Simulation summary

Q: What does r2SCAN+SOC give for a neutral vacancy on the Te sublattice (next to 3 Mg and 1 Zn) in trigonal MgBeZn$_{2}$Te$_{4}$ (space group P3m1) (32-atom supercell, elemental reference states) (remark: doubtful: it includes the strain energy of another functional's geometry)?
A: The formation energy E$_{f}$ is 3.31 eV.

Q: What does HSE06 give for a neutral vacancy on the Zn sublattice (next to 4 Se) in monoclinic Mg$_{2}$Zn$_{2}$Se$_{3}$Te (space group Cm) (32-atom supercell, elemental reference states) (remark: doubtful: it includes the strain energy of another functional's geometry)?
A: The formation energy E$_{f}$ is 4.49 eV.

Q: What does r2SCAN+SOC give for neutral interstitial Pt in tetragonal La$_{2}$Pt$_{4}$Al$_{3}$Si (space group P-4m2) (30-atom supercell, elemental reference states) (remark: doubtful: it includes the strain energy of another functional's geometry)?
A: The formation energy E$_{f}$ is 0.73 eV.

Task: estimate the PBEsol result for a neutral Pb antisite on the Ti site in trigonal Ba$_{3}$Ti$_{2}$PbO$_{9}$ (space group P-3m1) (30-atom supercell, elemental reference states).
Answer: formation energy E$_{f}$ 7.70 eV

Q: What does LDA give for a neutral Zr-on-Ta antisite in ZrTaIr6 (space group P4/mmm) (32-atom cell, from the pure elements)?
A: The formation energy E$_{f}$ is -0.20 eV.

Q: What does PET-OMat-S (machine-learned potential) give for a neutral vacancy on the Au sublattice in tetragonal Ti$_{4}$AuAg (space group P4/mmm) (24-atom supercell, elemental reference states)?
A: The formation energy E$_{f}$ is 2.04 eV.

Q: What does PBEsol give for a neutral Cu antisite on the Sn site (site 2 of 2) in hexagonal Au$_{4}$CuSn$_{3}$ (space group P-6m2) (32-atom supercell, elemental reference states) (remark: doubtful)?
A: The formation energy E$_{f}$ is 1.03 eV.

Task: estimate the PBEsol result for a neutral vacancy on the vanadium sublattice (site 5 of 5) in orthorhombic V$_{12}$CuGe$_{3}$ (space group Pmmm) (32-atom supercell, elemental reference states).
Answer: formation energy E$_{f}$ 2.15 eV

Task: estimate the SevenNet-0 (machine-learned potential) result for a neutral Se vacancy (site 1 of 5) in a sheet of V2Sn2S3Se5 (36-atom cell, from the pure elements).
Answer: formation energy E$_{f}$ 0.50 eV

Task: estimate the r²SCAN result for a neutral Ni antisite on the Co site in cubic CoNiCuSi (space group F-43m) (32-atom supercell, elemental reference states).
Answer: formation energy E$_{f}$ -0.40 eV

Q: What does TM give for a neutral Pd antisite on the Mg site in tetragonal Mg$_{2}$TiPd$_{9}$ (space group P4/mmm) (48-atom supercell, elemental reference states) (remark: doubtful: it includes the strain energy of another functional's geometry)?
A: The formation energy E$_{f}$ is 1.54 eV.

Q: What does HSE06 give for a neutral vacancy on the Si sublattice (site 1 of 4) in trigonal Sn$_{5}$Ge$_{3}$Si$_{4}$ (space group P3m1) (36-atom supercell, elemental reference states) (remark: doubtful: it includes the strain energy of another functional's geometry)?
A: The formation energy E$_{f}$ is 0.58 eV.